Computed values

BaSrAl₄S₈ (C222) by rSCAN (remark: doubtful: it includes the strain energy of another functional's geometry) → alloy formation enthalpy from the Cccm parent compounds BaAl₂S₄ and SrAl₂S₄ 2.043 meV per atom